First-principles data

## PrRhC2 (space group Amm2)
r2SCAN results
absorptive part of the interband relative permittivity at 3 eV: 9.8
absorptive part of the interband relative permittivity at 5 eV: 7.7

## YPdSn2 (space group #129)
r2SCAN results
absorptive part of the interband relative permittivity at 3 eV: 8.4
absorptive part of the interband relative permittivity at 5 eV: 6.1

## Sc2Mg2Fe (space group #139)
r2SCAN results
absorptive part of the interband relative permittivity at 3 eV: 11
absorptive part of the interband relative permittivity at 5 eV: 4.4

## Y4ZnAl3 (space group #123)
r2SCAN results
absorptive part of the interband relative permittivity at 0.5 eV: 14
absorptive part of the interband relative permittivity at 0.75 eV: 11
absorptive part of the interband relative permittivity at 1 eV: 14
absorptive part of the interband relative permittivity at 1.25 eV: 25
absorptive part of the interband relative permittivity at 1.5 eV: 36
absorptive part of the interband relative permittivity at 2 eV: 30

## Sc3Ir4Zn (space group #123)
r2SCAN results
absorptive part of the interband relative permittivity at 3 eV: 9.0
absorptive part of the interband relative permittivity at 5 eV: 17

## MgHfZr (space group I4mm)
r2SCAN results
absorptive part of the interband relative permittivity at 0.5 eV: 45
absorptive part of the interband relative permittivity at 0.75 eV: 44
absorptive part of the interband relative permittivity at 1 eV: 39
absorptive part of the interband relative permittivity at 1.25 eV: 31
absorptive part of the interband relative permittivity at 1.5 eV: 29
absorptive part of the interband relative permittivity at 2 eV: 27

## Ca3Ni4Sn4 (space group #217)
r2SCAN results
absorptive part of the interband relative permittivity at 3 eV: 13
absorptive part of the interband relative permittivity at 5 eV: 6.7

## YRh2Pd3 (space group #65)
r2SCAN results
absorptive part of the interband relative permittivity at 3 eV: 12
absorptive part of the interband relative permittivity at 5 eV: 6.6

## Ta6Nb5Rh (space group #71)
r2SCAN results
absorptive part of the interband relative permittivity at 0.5 eV: 103
absorptive part of the interband relative permittivity at 0.75 eV: 47
absorptive part of the interband relative permittivity at 1 eV: 34
absorptive part of the interband relative permittivity at 1.25 eV: 33
absorptive part of the interband relative permittivity at 1.5 eV: 28
absorptive part of the interband relative permittivity at 2 eV: 20

## LaRuSn2 (space group #63)
r2SCAN results
absorptive part of the interband relative permittivity at 3 eV: 12
absorptive part of the interband relative permittivity at 5 eV: 8.4

## MgPt7Ge2Bi2 (space group #139)
r2SCAN results
absorptive part of the interband relative permittivity at 0.5 eV: 108
absorptive part of the interband relative permittivity at 0.75 eV: 70
absorptive part of the interband relative permittivity at 1 eV: 45
absorptive part of the interband relative permittivity at 1.25 eV: 35
absorptive part of the interband relative permittivity at 1.5 eV: 27
absorptive part of the interband relative permittivity at 2 eV: 22

## phosphorus (P) (space group #74)
r2SCAN results
absorptive part of the interband relative permittivity at 3 eV: 28
absorptive part of the interband relative permittivity at 5 eV: 12

## beta-PdBi2
r²SCAN+rVV10 results
absorptive part of the interband relative permittivity at 3 eV: 14
absorptive part of the interband relative permittivity at 5 eV: 9.6

## Au7Zn (space group #225)
r2SCAN results
absorptive part of the interband relative permittivity at 0.5 eV: 83
absorptive part of the interband relative permittivity at 0.75 eV: 31
absorptive part of the interband relative permittivity at 1 eV: 17
absorptive part of the interband relative permittivity at 1.25 eV: 10
absorptive part of the interband relative permittivity at 1.5 eV: 6.4
absorptive part of the interband relative permittivity at 2 eV: 3.2

## TmAlSi (space group #63)
r2SCAN results
absorptive part of the interband relative permittivity at 0.5 eV: 18
absorptive part of the interband relative permittivity at 0.75 eV: 19
absorptive part of the interband relative permittivity at 1 eV: 28
absorptive part of the interband relative permittivity at 1.25 eV: 26
absorptive part of the interband relative permittivity at 1.5 eV: 25
absorptive part of the interband relative permittivity at 2 eV: 23

## VRuRhIr (space group Pmmm)
r2SCAN results
absorptive part of the interband relative permittivity at 3 eV: 25
absorptive part of the interband relative permittivity at 5 eV: 7.5

## LaPt2GaSi (space group #129)
r2SCAN results
absorptive part of the interband relative permittivity at 0.5 eV: 77
absorptive part of the interband relative permittivity at 0.75 eV: 55
absorptive part of the interband relative permittivity at 1 eV: 31
absorptive part of the interband relative permittivity at 1.25 eV: 20
absorptive part of the interband relative permittivity at 1.5 eV: 14
absorptive part of the interband relative permittivity at 2 eV: 12

## CaSc3Al8 (space group #156)
r2SCAN results
absorptive part of the interband relative permittivity at 3 eV: 19
absorptive part of the interband relative permittivity at 5 eV: 8.1

## Sr5Al6 (space group #187)
r2SCAN results
absorptive part of the interband relative permittivity at 3 eV: 10
absorptive part of the interband relative permittivity at 5 eV: 4.0

## Hf3In3Al2 (space group P-62m)
r2SCAN results
absorptive part of the interband relative permittivity at 3 eV: 17
absorptive part of the interband relative permittivity at 5 eV: 10

## LaIn5 (space group #71)
r2SCAN results
absorptive part of the interband relative permittivity at 3 eV: 10
absorptive part of the interband relative permittivity at 5 eV: 4.2

## SrNi3As2 (space group C2/m)
r2SCAN results
absorptive part of the interband relative permittivity at 3 eV: 7.4
absorptive part of the interband relative permittivity at 5 eV: 6.4

## Bi10Te3 (space group #166)
r²SCAN+rVV10 results
absorptive part of the interband relative permittivity at 3 eV: 11
absorptive part of the interband relative permittivity at 5 eV: 2.9

## AlTi4N2S (space group #187)
r2SCAN results
absorptive part of the interband relative permittivity at 0.5 eV: 44
absorptive part of the interband relative permittivity at 0.75 eV: 40
absorptive part of the interband relative permittivity at 1 eV: 37
absorptive part of the interband relative permittivity at 1.25 eV: 25
absorptive part of the interband relative permittivity at 1.5 eV: 24
absorptive part of the interband relative permittivity at 2 eV: 20

## Pd9AuSb2 (space group #123)
r2SCAN results
absorptive part of the interband relative permittivity at 3 eV: 12
absorptive part of the interband relative permittivity at 5 eV: 6.0

## Rh5Pd (space group #65)
r2SCAN results
absorptive part of the interband relative permittivity at 3 eV: 16
absorptive part of the interband relative permittivity at 5 eV: 3.9

## CePd2Al2 (space group P4/nmm)
r2SCAN results
absorptive part of the interband relative permittivity at 0.5 eV: 97
absorptive part of the interband relative permittivity at 0.75 eV: 53
absorptive part of the interband relative permittivity at 1 eV: 36
absorptive part of the interband relative permittivity at 1.25 eV: 24
absorptive part of the interband relative permittivity at 1.5 eV: 19
absorptive part of the interband relative permittivity at 2 eV: 13

## CaMg4Cu2 (space group #65)
r2SCAN results
absorptive part of the interband relative permittivity at 3 eV: 5.9
absorptive part of the interband relative permittivity at 5 eV: 1.6

## NbPd2Zn (space group #123)
r2SCAN results
absorptive part of the interband relative permittivity at 0.5 eV: 45
absorptive part of the interband relative permittivity at 0.75 eV: 41
absorptive part of the interband relative permittivity at 1 eV: 38
absorptive part of the interband relative permittivity at 1.25 eV: 35
absorptive part of the interband relative permittivity at 1.5 eV: 32
absorptive part of the interband relative permittivity at 2 eV: 20

## Ca3Ga2 (space group #15)
r2SCAN results
absorptive part of the interband relative permittivity at 3 eV: 5.4
absorptive part of the interband relative permittivity at 5 eV: 5.5

## Er2Pd2In (space group P4/mbm)
r2SCAN results
absorptive part of the interband relative permittivity at 0.5 eV: 81
absorptive part of the interband relative permittivity at 0.75 eV: 64
absorptive part of the interband relative permittivity at 1 eV: 39
absorptive part of the interband relative permittivity at 1.25 eV: 24
absorptive part of the interband relative permittivity at 1.5 eV: 19
absorptive part of the interband relative permittivity at 2 eV: 13

## Ir2SnSi (space group Pmmn)
r2SCAN results
absorptive part of the interband relative permittivity at 3 eV: 11
absorptive part of the interband relative permittivity at 5 eV: 11